Computed values

[HSE06] As3Ba2Ta (Cmcm, no. 63): D(E) averaged from about 0.4 eV below to about 0.4 eV above EF = 0.222 states/eV per atom